With r²SCAN with spin–orbit coupling, we obtain for electrons in Y₂O₂(CN₂) (P3̄m1) a Seebeck coefficient at 900 K and a carrier concentration of 1e+18 cm⁻³ of -656 μV K⁻¹, a Seebeck coefficient at 900 K and a carrier concentration of 1e+19 cm⁻³ of -459 μV K⁻¹, a Seebeck coefficient at 900 K and a carrier concentration of 1e+20 cm⁻³ of -271 μV K⁻¹ and a Seebeck coefficient at 900 K and a carrier concentration of 1e+21 cm⁻³ of -130 μV K⁻¹.